bare bixbyite Y2O3(111), surface Y atom (bonded to 5 O, and to Br of the adsorbate; 0.9 Å below the adsorbate-free surface's top heavy atom; one of 3 alike) beside reacted HBr (split into Br (on Y) and H (on O)), coverage 0.52 per nm² by PBEsol ΔSCF on r²SCAN+rVV10 geometries (remark: its lab check passed, but had no case like this; other products may be lower; less sure for a transition metal in a compound) => XPS chemical shift of Y 3d5/2 from the substrate component 0.26 eV